- Fe3Ga2 (R-3m): vdW-DF-cx magnetic moment 1.2 μB per atom
- orthorhombic Fe-Pd-Cu compound FePd₃Cu (Cmcm, #63), (100) surface, 3.9 Å film: DFT-r2SCAN magnetic moment 0.9 μB per atom